Simulation summary

[LAK on r²SCAN geometries] amorphous In-Ga-Zn oxide (In:Ga:Zn = 1:1:4), O atom (bonded to 1 Ga and 2 Zn at 1.81 to 1.91 Å), defect-free, quenched sample 6 (remark: such values missed their lab check; a learned potential made the glass): ¹⁷O NMR quadrupolar coupling parameter C_Q = 4.53 MHz
[r²SCAN+rVV10] SiO2(101) (α-cristobalite, 4.9 single silanols/nm²), reaction O-H* + O-AlMe(OiPr)* → (O)2Al(OiPr)* + CH4 (later ligand exchange; following O-H* + AlMe2(OiPr) → O-AlMe(OiPr)* + CH4; the grafted Al is bonded to one O and one OH of the surface), simulation cell of area 1.63 nm² (remark: not checked against measurements): energy of reaction including desorption of the gaseous product = -0.54 eV, reaction energy to the bound products, pre-desorption = -0.70 eV, energy required to desorb the gaseous product = 0.16 eV